Computed values

HSE run on GaReO4 in C2/m finished: net magnetization = 0.00 Bohr magnetons per atom
r²SCAN run on ZnBeSnSiN4 in Pc, (100) surface finished: surface energy γ = 2.01 J/m^2